Simulation summary

According to ωB97M(2) with measured sublimation enthalpies, the reaction Ru(C2H5)Cp(CO)2(g) + 2/5 chd(g) → Ru(s) + 14/15 C6H6(g) + 19/10 C2H4(g) + 2 CO(g) (chd: 1,3-cyclohexadiene) (remark: the same calculation in ωB97M-V missed its lab check) has a reaction enthalpy at 298 K of 1.78 eV. At the ωB97M-V with measured sublimation enthalpies level, the reaction MoO2Cl2(g) + CH3OH(g) → Mo(s) + HCHO(g) + O2(g) + 2 HCl(g) (remark: this method missed its lab check) shows a reaction enthalpy at 298 K of 4.75 eV.